Computed values

- MgCu$_2$GeSe$_4$ in I$\bar{4}$2m, no. 121: N12 (remark: without LO-TO splitting) highest optical phonon frequency at Γ 285 cm⁻¹
- Nb3Co2Cu in P4/mmm: DFT-HSE06 minimum optical phonon frequency ω$_{min}$ at the Γ point (imaginary modes negative) 85.19 cm⁻¹
- CdSnAsSb in Cc, -1% uniaxial strain along [001]: MACE-MPA-0 (machine-learned potential) volume per atom 32.4 Å³ per atom
- C$_6$H$_6$S$_4$ in P2$_1$, no. 4: EV93 (remark: doubtful) hole effective mass (harmonic mean over directions) 4.138 m_e